First-principles data

| Compound | Symmetry | System | Functional | net spin moment [μB/atom] |
|---|---|---|---|---|
| NiBa$_{2}$P$_{2}$ | I4/mmm | at p = 3 GPa | r2SCAN | 0.39 |